According to r2SCAN with spin–orbit coupling, p-type transport in scheelite-type TcAgO4 [I4_1/a, tetragonal] has a highest power factor normalised by the relaxation time at 300 K of 24 ×10¹⁰ W/(m K² s), a highest power factor normalised by the relaxation time at 600 K of 24 ×10¹⁰ W/(m K² s) and a highest power factor normalised by the relaxation time at 900 K of 23 ×10¹⁰ W/(m K² s).